Calculated properties

Sr3PbO4 [Pm-3m] | r²SCAN (remark: doubtful: the cell and its end members may not have kept one structure) | E_mix (ref. SrO and PbO, both Fm-3m) -34.82 meV per atom